First-principles data

formula; symmetry; case; observed; theory; remark; enthalpy of formation [eV per atom]
KRbS₃; Cmc2₁; -; -; WC; doubtful: it includes the strain energy of another functional's geometry; -0.8
ordered NbAs₀.₅P₀.₅; Imm2; -; -; PET-MAD-S 1.6 (machine-learned potential); -; -0.9
SnGe₄STe₄; R3m; -; -; GGA-PBE; -; -0.2
In₂Bi₂As₃Br₃; Cm; two-dimensional (2D) nanosheet, 1 ML; -; PET-OMAD-S+D3(BJ) (machine-learned potential); -; -0.3
TiTa₂C₃; Immm; -; -; PET-OMAD-S (machine-learned potential); -; -0.8
RhCo4Ni2; R3m; -; -; GGA-PBE; -; 0.1
Fe2P-type Pd₂Si; -; -; formation enthalpy -240.2 kJ/mol; SCAN; doubtful: it includes the strain energy of another functional's geometry; -0.7
wurtz-stannite SnCdLi₂S₄; -; -; -; r²SCAN; doubtful: it includes the strain energy of another functional's geometry; -1.0
HfNiSi; F-43m; -; -; GGA-PBE; doubtful: it includes the strain energy of another functional's geometry; -0.8
NiTiSi; P4/nmm; -; -; MACE-MPA-0 (machine-learned potential); -; -0.8
Ta₃WV₂C₆; P6̄; -; -; r²SCAN; doubtful: it includes the strain energy of another functional's geometry; -0.1
InNi₄Sb; P6̄m2; -; -; DFT-LDA; -; -0.1
MgSiN₂; R3̄m; -; -; PET-OMat-S (machine-learned potential); -; -0.9
SnZr₂Sr₂BaO₉; Cmmm; -; -; GGA-PBEsol; -; -3.2
FeSe; P4/nmm; -; formation enthalpy -75.3 kJ/mol (298 K); rev-vdW-DF2; doubtful; -0.3
TaNbAsP; Pc; -; -; r²SCAN; -; -0.9
WNb₂CN₂; Amm2; -; -; GGA-PBE; -; -0.8
NbW₂C₃; Cm; -; -; r²SCAN; -; -0.2
Sn₃CuAu₂; P6̄m2; -; -; r²SCAN; -; -0.1
TiHf₂SiO₈; I4̄m2; -; -; MACE-MPA-0 (machine-learned potential); -; -3.4
AlTaO4; Pbcn; -; -; GGA-PBEsol; -; -3.0
InGaO₃; R3̄; -; -; GGA-PBEsol; -; -1.8
PtZrGe; F4̄3m; -; -; GGA-PBEsol; -; -1.0
ZnSn₅O₆; Pm; two-dimensional (2D) nanosheet, 1 ML; -; SevenNet-l3i5+D3(BJ) (machine-learned potential); -; -1.2